DFT results

diamond cubic Si [Fd-3m], interstitial tungsten, minimum-energy geometry along the jump path; HSE06 (remark: the same calculation in r2SCAN missed its lab check); relaxation volume in charge state +1 with the Fermi level at the valence band maximum 4.7 Å³; V_rel (q = +1, EF = CBM) 1.9 Å³
Mo [Im-3m], Ga on Mo's site next to a vacancy of Mo, in the lowest form on its migration path; PBEsol (remark: this method missed its lab check); relaxation volume -7.0 Å³
cubic Al [Fm-3m], platinum on a lattice site; r²SCAN; defect relaxation volume (216-site supercell) -5.0 Å³; shortest defect–Al distance 2.79 Å
wurtzite GaN [P63mc], tin-vacancy pair (Sn_Ga–V_Ga), minimum-energy geometry along the jump path; PBEsol (remark: a rival form or path lies close; not checked against measurements); relaxation volume in charge state -2 with the Fermi level at the valence band maximum 8.5 Å³; V_rel (q = -2, EF = CBM) -2.7 Å³
β-Si3N4 [P63/m], antisite nitrogen on the silicon sublattice, ground-state configuration in each charge state; r²SCAN (remark: not checked against measurements); relaxation volume in charge state -1 with the Fermi level at the valence band maximum 1.4 Å³; V_rel (q = -1, EF = CBM) -0.9 Å³; ∂E^f/∂ε_biax, (001) plane, tensile ε > 0, q = -1, EF = VBM -37 meV/%; rate of change of the formation energy with uniaxial-stress tensile strain along [100], q = -1, Fermi energy at the valence band edge, lowest value over orientations -77 meV/%; formation energy change per unit tensile strain under [100] uniaxial stress, highest value over orientations, q = -1, EF at the valence band maximum 50 meV/%
cubic Ge [Fd-3m], B substituting for Ge at the (111) coherent twin boundary, 0 charge state, its own carrier present, heavy-doping regime; r²SCAN (VASP); V_rel (far from the fault) -22.3 Å³
3C-SiC, boron substitutional on silicon, ground-state configuration in each charge state; r²SCAN (remark: not checked against measurements); relaxation volume ΔV_rel of the 0 charge state -4.4 Å³; biaxial strain coefficient of the formation energy, (001) plane, tensile strain positive, charge state q = 0 83 meV/%; strain derivative of the defect formation energy for uniaxial stress along [110] (tensile strain positive), charge state 0, minimum over defect orientations 27 meV/%; dE_f/dε for uniaxial stress ∥ [110] (ε > 0 in tension, q = 0, max. over orientations) 61 meV/%
TaN [P-6m2], interstitial B, most stable site, B takes a site of N and pushes that atom out, B next to 1 N, host N displaced off the lattice sites; r²SCAN (remark: rough, from a coarse k-mesh); relaxation volume 12.5 Å³